Simulation summary

Formula; Space group; Case; Method; Electronic density of states near the Fermi level (within about 0.2 eV) [states/eV per atom]
Zr4AsSe5; C2/m; -1.2% biaxial strain in the (001) plane; DFT-LDA; 0.406